DFT results

crystal & space group & theory & single-crystal elastic constant C11 [GPa] & single-crystal elastic constant C12 [GPa] & single-crystal elastic constant C44 [GPa] \\
\hline
cubic Mn4ZnAgSe8 & F-43m & r2SCAN & 79.1 & 60.5 & 28.5 \\